{"compound": "InGaZnO4 in the amorphous state", "system": "Zn atom (bonded to 4 O; 2.52 Å from the defect) at interstitial H (charge -1; as H on metal; nearest metals Zn at 1.6 Å, In at 2.0 Å, Zn at 2.5 Å, Zn at 2.5 Å and Ga at 3.0 Å)", "method": "r²SCAN", "remark": "not checked against measurements; a learned potential made the glass; usually not the lowest form at this charge; without the cell's charged background, about 0.2 eV higher per unit of positive charge; with the core hole its sign may differ", "Zn 1s binding energy shift without final-state effects, relative to the Zn average in the defect-free film [eV]": -0.63, "Zn 1s BE shift (initial state only, same atom, defective minus pristine) [eV]": -0.40}